Computed values

Task: estimate the r²SCAN result for Mn8SeTe7 (space group P3m1) (on the lattice of Zn8SeTe7).
Answer: maximum local spin moment 4.529 μ_B

Task: estimate the MACE-MPA-0 (machine-learned potential) result for MnFe2In3 (space group P4/mmm).
Answer: highest Γ-point phonon frequency of the simulation cell 190.0 cm-1

Q: What does DFT-LDA give for BaCaAg2Zn2 (space group P-3m1)?
A: The enthalpy of formation is -0.3 eV/atom.

In the lab, unstrained ZrAl2 (P63/mmc) shows a band gap of 0 eV (a metal, no gap).
Task: estimate the SCAN result for zirconium dialuminide (space group P6/mmm) (-4.5% uniaxial strain along [1-100], other dimensions held).
Answer: computed bandgap 0.0 eV

Task: estimate the LC-ωPBE result for Pb5SnS4Se2 (space group P-3m1) (+2.4% biaxial strain in the (11-20) plane, other dimensions held).
Answer: computed bandgap 4.5 eV

Task: estimate the GGA-PBEsol result for AuInTeSe (space group P1).
Answer: computed bandgap 0.5 eV

Task: estimate the TM result for Ta2GaB (space group R3m) (on the lattice of Ta2GaC).
Answer: electronic density of states near the Fermi level (within about 0.2 eV) 0.287 states/eV per atom and average vF 5.404 10⁵ m/s

Q: What does PET-OMat-S (machine-learned potential) give for Ge2Sn7C (space group R3m)?
A: The B0 is 43 GPa.